hexagonal La3Pt2CuIn3 in P-62m / SevenNet-l3i5 (machine-learned potential) (remark: without LO-TO splitting) / top optical phonon 134 cm-1
tetragonal Ti2Rh in I4/mmm, at 7.5 GPa / r2SCAN / change in volume -3.944 %
triclinic C10H6Br2AuI4N2 in P-1 / MS-PBEl (remark: doubtful: the average over energy may be far from the value at the Fermi level itself, and can even change the other way) / density of states within about 0.4 eV of the Fermi level 0.113 states/eV per atom
trigonal Cu7Ag2 in P-31m / rSCAN (remark: doubtful: it includes the strain energy of another functional's geometry) / energy of formation 0.10 eV/atom